PET-OMat-S (machine-learned potential) run on Fe4Ir2GaSi (space group P-4m2) finished: lowest optical phonon frequency at Γ (imaginary shown as negative) = 88.81 cm⁻¹
DFT (r2SCAN) run on half-Heusler MgCuSb (space group F-43m), +3% biaxial strain in the (001) plane finished: lowest optical phonon frequency at Γ (imaginary shown as negative) = 146.3 cm⁻¹
rVV10 run on C3HClTe3 (space group P2_1/c) finished: lowest optical phonon frequency at Γ (imaginary shown as negative) = 22.82 cm⁻¹
WC run on Hg3PbTe4 (space group P-43m) finished: lowest optical phonon frequency at Γ (imaginary shown as negative) = 18.68 cm⁻¹
BLYP run on BeHg3S4 (space group P-43m) finished: lowest optical phonon frequency at Γ (imaginary shown as negative) = 28.24 cm⁻¹
MACE-MPA-0 (machine-learned potential) run on PbB2O4 (space group Cccm) finished: lowest optical phonon frequency at Γ (imaginary shown as negative) = 29.95 cm⁻¹
rev-vdW-DF2 run on Pb2SeBr2 (space group R-3m) finished: lowest optical phonon frequency at Γ (imaginary shown as negative) = 39.49 cm⁻¹
MACE-MPA-0 (machine-learned potential) run on Ti6CuGa2 (space group P-62m) finished: lowest optical phonon frequency at Γ (imaginary shown as negative) = 99.53 cm⁻¹
SevenNet-l3i5 (machine-learned potential) run on Mn4GaPb3 (space group R3) finished: lowest optical phonon frequency at Γ (imaginary shown as negative) = 35.74 cm⁻¹
hybrid DFT (HSE06) run on TaMo6Cr (space group Cmmm) finished: lowest optical phonon frequency at Γ (imaginary shown as negative) = 125.5 cm⁻¹
DFT (PBEsol) run on Mn3Ru4Zn (space group R-3m) finished: lowest optical phonon frequency at Γ (imaginary shown as negative) = 119.6 cm⁻¹
SevenNet-0 (machine-learned potential) run on Fe2AgS4 (space group Fd-3m) (remark: not the ground state) finished: lowest optical phonon frequency at Γ (imaginary shown as negative) = 67.80 cm⁻¹
DFT (PBEsol) run on MnAl2HfO6 (space group R3) (remark: not the ground state) finished: lowest optical phonon frequency at Γ (imaginary shown as negative) = 148.6 cm⁻¹
DFT (PBEsol) run on Hf2Co2Ag (space group P4/mbm) finished: lowest optical phonon frequency at Γ (imaginary shown as negative) = 71.95 cm⁻¹
DFT (PBEsol) run on CaTl2Bi2 (space group I4/mmm) finished: lowest optical phonon frequency at Γ (imaginary shown as negative) = 16.66 cm⁻¹
BEEF-vdW run on InBN2 (space group P-6m2) (remark: doubtful: it relaxed to a cell whose proportions differ from the given one's by over 8%) finished: lowest optical phonon frequency at Γ (imaginary shown as negative) = -267.1 cm⁻¹
PET-OMAD-S+D3(BJ) (machine-learned potential) run on C10H4N2S2 (space group P-1), at 4 GPa finished: lowest optical phonon frequency at Γ (imaginary shown as negative) = 88.61 cm⁻¹
DFT (r2SCAN) run on Zr8FeCoZn2 (space group I4/mmm) finished: lowest optical phonon frequency at Γ (imaginary shown as negative) = 76.36 cm⁻¹
PET-OMat-S (machine-learned potential) run on Pb5Sn3 (space group P4/mmm) finished: lowest optical phonon frequency at Γ (imaginary shown as negative) = 13.16 cm⁻¹
GAM run on ordered MgP0.5Sb1.5 (space group Cmc2_1) finished: lowest optical phonon frequency at Γ (imaginary shown as negative) = 28.56 cm⁻¹
MACE-MPA-0 (machine-learned potential) run on In2CuMnS4 (space group Amm2) finished: lowest optical phonon frequency at Γ (imaginary shown as negative) = 41.95 cm⁻¹
SevenNet-0 (machine-learned potential) run on Fe2O3 (space group Ia-3) finished: lowest optical phonon frequency at Γ (imaginary shown as negative) = 126.7 cm⁻¹
EAM (force field) run on PdNi12Ag3 (space group P4/mmm) finished: lowest optical phonon frequency at Γ (imaginary shown as negative) = 54.77 cm⁻¹
hybrid DFT (HSE06) run on PdAgZnIn (space group F-43m) finished: lowest optical phonon frequency at Γ (imaginary shown as negative) = 95.44 cm⁻¹